Simulation summary

Task: estimate the r²SCAN+rVV10 result for the reaction Si-C + HF → Si-F + H-C of one molecule with one Si-C bond in a-SiCN:H with 21 at.% H (modeled as Si46N32C26H28) (attack at Si in 4-fold C coordination, breaking a typical 1.88 Å bond to C, which has 1 H and 3 Si nearest neighbors and bond angles of 92°, 113° and 137° with that bond) (remark: this method missed its lab check on reaction energies; the glass is a bond-switching model; this glass's gap and easiest reactions may be those of defects).
Answer: ΔG of reaction at 25 °C, 1 bar per gas 0.74 eV, ΔG of reaction at 400 °C, 1 bar per gas 1.32 eV and ΔG of reaction at 900 °C, 1 bar per gas 2.07 eV

Task: estimate the HSE06 result for substitutional In on an Al site near the amorphous Al2O3/amorphous InGaZnO4 interface (0.2 Å deep in the a-InGaZnO4 layer measured from interface 1, bonded to 5 O) (remark: one site in one model).
Answer: total spin magnetic moment (q = +1) 1 μB, d_min of the In atom (bond to O, q = +1) 1.98 angstrom, intrinsic atomic orbital (IAO) partial charge of In in charge state +1 1.27 e and largest local magnetic moment by Hirshfeld analysis, on O, charge state +1 0.48 μB

Task: estimate the r²SCAN + T-matrix and Boltzmann transport result for the point defect C_In in zinc-blende indium phosphide (defect charge +1, concentration 1e20 cm⁻³, carrier-phonon scattering not included) (remark: this method missed its lab check on dopants that give free carriers).
Answer: mode-averaged phonon scattering rate at 0.5 THz due solely to defect-induced mass disorder 0.039 ns⁻¹, mode-averaged phonon scattering rate at 1 THz due solely to defect-induced mass disorder 0.68 ns⁻¹, mode-averaged phonon scattering rate at 1.5 THz due solely to defect-induced mass disorder 4.1 ns⁻¹, mode-averaged phonon scattering rate at 2 THz due solely to defect-induced mass disorder 17 ns⁻¹ and mode-averaged phonon scattering rate at 3 THz due solely to defect-induced mass disorder 95 ns⁻¹

Q: What does r²SCAN give for B at the bcc Mo Σ3(110) twist grain boundary (1 solute atom per 0.84 nm²) (remark: only its sign was checked against measurements)?
A: The Δ(2γ_int) per solute atom in the Rice-Wang model, solute at its most stable site on either fracture surface (negative = embrittling) is -0.45 eV and the change in work of separation per area, solute in the most favourable surface site on either side of the fracture is -0.09 J/m2.

Q: What does transition-state theory on HSE06-D3(BJ)//r²SCAN+rVV10 give for bis(ethylcyclopentadienyl)ruthenium adsorbed on OH/4H-SiC(0001) (one OH on every first-layer Si) (in-plane cell area 0.98 nm²) (remark: not checked against measurements; on the hexagonally stacked one of this polytype's two terraces)?
A: The activation energy of non-dissociative desorption at 250 °C (Arrhenius) is 0.73 eV, the decadic logarithm of the molecular desorption rate constant in s⁻¹ at 150 °C is 8.8, the decadic logarithm of the molecular desorption rate constant in s⁻¹ at 250 °C is 10.5, the decadic logarithm of the molecular desorption rate constant in s⁻¹ at 350 °C is 11.6 and the decadic logarithm of the molecular desorption rate constant in s⁻¹ at 450 °C is 12.4.

Task: estimate the r²SCAN result for interstitial Ta in amorphous TaB2 (geometry-optimized from the largest cavities, site average) (remark: this method missed its lab check; a learned potential made the glass; single hops understate the barrier to diffusion).
Answer: energy barrier of the most facile single hop 3.19 eV and solution energy at the easiest hop's saddle against bulk Ta 3.14 eV

Task: estimate the B2GP-PLYP-D3(BJ)//ωB97X-D3(BJ) result for the gas-phase ion-pair formation e⁻ + BH2(NEt2) → BH2⁻ + NEt2⁺ (rearranged) + e⁻ (remark: not checked against measurements; a ground state's spin is unsure).
Answer: thermochemical onset at 0 K 10.46 eV

Task: estimate the r²SCAN result for Te-substituted InAs (F-43m, As-site dopant fraction 6.25%, dopant concentration 1.1×10²¹ cm⁻³) (periodic supercell, dopant charge state q = 0, undoped r2SCAN+rVV10 cell parameters, site point group -43m) (remark: not checked against measurements).
Answer: average Te nearest-neighbor distance 2.870 angstrom, displacement Δr of Te relative to the host lattice site 0.00 angstrom and average first-shell distance around the replaced atom in the undoped lattice 2.634 angstrom

Task: estimate the ωB97M-V//ωB97X-D3(BJ) result for the gas-phase dissociative electron attachment e⁻ + TiCl(NMe2) → Ti(NMe2) + Cl⁻ (remark: not checked against measurements; a ground state's spin is unsure).
Answer: thermochemical onset at 0 K 1.56 eV

Q: What does rev-vdW-DF2//r²SCAN+rVV10 give for the removal of one surface atom as H2O(g) on HCl-dosed m-ZrO2(-111), initially clean, at an uptake of 3.0 HCl nm⁻² (1.33 nm² slab cell) (remark: not checked against measurements; an upper bound)?
A: The lowest-energy removal cost among the sites examined, any ligands taken off the surface is 1.80 eV.

Task: estimate the r²SCAN on HSE06 geometries result for the point defect N_O in cubic yttrium oxide (No. 206) (charge +3, spin 1, about C1 symmetry, nucleus: Y with 5 O at 2.12 to 2.28 Å and 1 N at 2.68 Å, 2.68 Å from the atom with the most spin) (remark: this charge is never the stable one; the isotropic part lacks core polarization).
Answer: ⁸⁹Y Fermi contact coupling a_iso -1.72 MHz and ⁸⁹Y uniaxial hyperfine constant (A∥ − a_iso)/2 -1.18 MHz

Q: What does r²SCAN+rVV10 give for an N dangling bond (backed by two Al and one Ga) near the interface of Si3N4 on the polar faces of Al0.25Ga0.75N (0.8 Å into the Al0.25Ga0.75N from interface 2, the N face, (000-1), of Al0.25Ga0.75N against Si3N4, total charge 0, reaction: N-H + H′2 → N-H′ + HH′) (remark: one path at one site in one model; an end point may not be fully relaxed; the path dips below its end; not checked against measurements)?
A: The ΔE of the final state (reference: passivated site alone at q = 0 and free H2) is 0.24 eV.

Task: estimate the PBEsol result for polar orthorhombic Hf0.5Zr0.5O2 (space group 29) with a cation-site Ce fraction of 25% (unstressed, one Hf12Zr12Ce8O64 special quasi-random structure, single-domain, long axis labelled 1, positive 3 along the polarization relative to the fluorite parent phase) (remark: not checked against measurements).
Answer: elastic constant C44 70 GPa, elastic constant C55 65 GPa and elastic constant C66 92 GPa

Q: What does transition-state theory on r²SCAN+rVV10 give for bis(diethylamino)silane adsorbed on bare Cu(111) (1.48 nm² cell)?
A: The activation energy of non-dissociative desorption at 250 °C (Arrhenius) is 1.77 eV, the lg(A/s⁻¹) for desorption of the undissociated molecule, T = 250 °C is 20.0, the decadic logarithm of the molecular desorption rate constant in s⁻¹ at 150 °C is -1.1, the decadic logarithm of the molecular desorption rate constant in s⁻¹ at 250 °C is 3.0, the decadic logarithm of the molecular desorption rate constant in s⁻¹ at 350 °C is 5.7 and the decadic logarithm of the molecular desorption rate constant in s⁻¹ at 450 °C is 7.6.

Q: What does ωB97M-V//ωB97X-D3(BJ) give for the gas-phase dissociation InBr3(OMe2)⁺ → InBr3 + Me2O⁺ (remark: not checked against measurements)?
A: The ΔE of dissociation at 0 K is 1.29 eV.

Q: What does r²SCAN molecular dynamics give for one impact of a neutral 30 eV Ar atom on graphite(0001) (incident along the normal, aimed at a point 0.1 Å from the highest C atom, on a line that passes 0.10 Å from C at the top and 1.36 Å from C at the top, slab at 0 K, depths below the host's highest atom, negative above it) (remark: one trajectory, not a mean)?
A: The projectile depth in the 67.8 fs snapshot is -1.07 angstrom, the projectile depth in the 83.1 fs snapshot is -1.75 angstrom, the projectile depth in the 95.7 fs snapshot is -2.40 angstrom and the projectile depth in the 108 fs snapshot is -3.05 angstrom.

Q: What does RPBE give for an isolated Mo adatom on Ru(0001) whose top layer contains Cu at a fraction of 1/4 (remark: not checked against measurements; the added element's arrangement is assumed)?
A: The adatom migration barrier for hopping in the most favorable direction is 1.315 eV.

Task: estimate the transition-state theory on RPBE with PBEsol's prefactor result for a H adatom on Rh(111) (remark: the same calculation in r2SCAN+rVV10 missed its lab check on barriers).
Answer: hop frequency per pathway in the easiest direction at 25 °C 2.6e+11 s⁻¹ and hop frequency per pathway in the easiest direction at 100 °C 5.8e+11 s⁻¹

Task: estimate the r²SCAN+rVV10 result for wurtzite AlN with In on 33.3% of the cation sites ((0001) film at -3% biaxial strain, one quasi-random Al32In16N48 cell) (remark: this method missed its lab check).
Answer: ε_∞ perpendicular to c 4.91 and electronic contribution-only relative permittivity ε_∞,33, 3 ∥ c 5.26

Q: What does rev-vdW-DF2 give for one Bi atom on free-standing monolayer 1H-TaS2 with two S vacancies, one in each face and as close as they can be (where it lands)?
A: The Bader effective charge of Bi, positive for electron loss is 0.34 e, the Hirshfeld spin moment of Bi is 0.00 μB, the net spin moment is 0 μB and the d_min(Bi–Ta) is 3.05 angstrom.

Task: estimate the ωB97M-V//ωB97X-D3(BJ) result for the reactant complex of the gas-phase oxidative addition RhCl(CO)2 + SiH2Cl2 → RhH(SiHCl2)Cl(CO)2 (singlet) (remark: not checked against measurements).
Answer: enthalpy at 298 K with respect to the infinitely separated reactants -77.4 kJ mol⁻¹

Q: What does r²SCAN+rVV10 give for an unsupported 8-cation-layer (101) slab cleaved from ferroelectric o-Hf0.5Zr0.5O2 (Pca21) (c-axis polarization, plane-by-plane Hf/Zr alternation, top and bottom each with 3 NH in place of O per 37 Å² cell) (remark: not checked against measurements; it may have no barrier to the lower form; only metastable)?
A: The average Bader charge on the cations of cation plane 7, counting from the surface with positive polarization charge is 2.62 e and the average Bader charge on the cations of cation plane 8, counting from the surface with positive polarization charge is 2.47 e.

Task: estimate the r²SCAN+rVV10 result for polar o-HfO2 with 6.25% of the cations replaced by Al and 1.56% of the O sites left vacant as compensation (Hf30Al2O63 SQS supercell, one configuration, matched to the polar phase's (001) plane at +1% biaxial strain, own lowest-energy orientation).
Answer: mean Al charge state from Bader partitioning, positive for electron loss 2.59 e, mean Hf charge state from Bader partitioning, positive for electron loss 2.73 e and mean O charge state from Bader partitioning, positive for electron loss -1.38 e

Task: estimate the scalar-relativistic r²SCAN result for the isolated neutral Mg–Ca diatomic system (spin-polarized (unrestricted), lowest state found).
Answer: S² expectation value at an internuclear distance of 2.6 Å 2.03, S² expectation value at an internuclear distance of 2.8 Å 2.04, S² expectation value at an internuclear distance of 3 Å 0.12, S² expectation value at an internuclear distance of 3.25 Å 0.04 and S² expectation value at an internuclear distance of 3.5 Å 0.00